crystal, space group, case, functional, remark, result
O-vacancy defect near the interface of an amorphous Al2O3 film on amorphous InGaZn4O7, -, "at a depth of 6.4 Å in amorphous InGaZn4O7 from interface 1, with 1 Ga, 1 In and 2 Zn nearest neighbors, EF = E_VBM of a-InGaZn4O7, relative to molecular O2", HISS, one site in one model; not converged with the cell's size; a lower structure may be missing; not checked against measurements, defect formation energy in charge state +2 -1.88 eV
Au5Sr, "P6/mmm, #191", at the r2SCAN equilibrium geometry, GGA-PBEsol, -, "ρ₀λ product along a (constant mean free path approximation) 18.7 ×10⁻¹⁶ Ω m²; product of bulk resistivity and electron mean free path for current along c, with constant mean free path 8.91 ×10⁻¹⁶ Ω m²; constant-mean-free-path ρλ (harmonic mean over the three principal axes) 13.7 ×10⁻¹⁶ Ω m²"
amorphous 4:2:3 indium-gallium-zinc oxide, -, "O atom (bonded to 3 In; 3.15 Å from the defect) at an O vacancy holding one H (charge -1; as H on metal; the missing O was bonded to 2 In and 1 Zn; nearest metals In at 1.7 Å, In at 2.1 Å, Zn at 2.1 Å, In at 3.4 Å and In at 3.5 Å)", r2SCAN meta-GGA, "such values missed their lab check; a learned potential made the glass; metals trap two of the electrons, and in HSE06 such forms are almost never as stable as charge +1; the sign means little, as η is near 1", NQCC C_Q for ¹⁷O 3.34 MHz; quadrupole asymmetry parameter η 0.97
solid Fe(C7H7O)2 (C7H7O has SMILES CC([O-])=C1C=CC=C1), -, "molecular crystal, space group P21/c, 4 formula units per primitive cell", r2SCAN-D4//rev-vdW-DF2, "the same calculation in rev-vdW-DF2 missed its lab check on differences between like compounds; melting and decomposition are ignored; this method overstates metal-organics' vapor pressures, on average over tenfold", common logarithm of the equilibrium vapor pressure in Pa at 25 °C -3.3; common logarithm of the equilibrium vapor pressure in Pa at 125 °C 1.8; common logarithm of the equilibrium vapor pressure in Pa at 175 °C 3.5; common logarithm of the equilibrium vapor pressure in Pa at 225 °C 4.8; temperature for a sublimation pressure of 1 Torr 407 K